MnFePd$_{4}$Al$_{8}$ (P2/m) by DFT-r2SCAN → calculated VBM–CBM gap 0.00 eV
AgAuNi$_{6}$In$_{2}$ (Cm) by SevenNet-0 (machine-learned potential) → B$_{0}$ 132 GPa